Crystal & Space group & Functional & Mixing enthalpy with respect to Fm-3m MgO and Fm-3m ZnO [meV atom⁻¹] \\
\hline
ordered Mg0.5Zn0.5O & P4/mmm, #123 & rigid-ion Morse (force field) & 3.407 \\